Simulation summary

Calculations on C1 (CaF2-type) NiSi<sub>2</sub> with Ru substituted on Si sites at the Σ11 (113)[1-10] symmetric tilt grain boundary (solute on the most highly compressed Si site, 0.72 nm² of boundary per solute atom) with r2SCAN (remark: not checked against measurements) yield a segregation energy from a substitutional site in bulk NiSi2 (negative if bound) of 0.53 eV.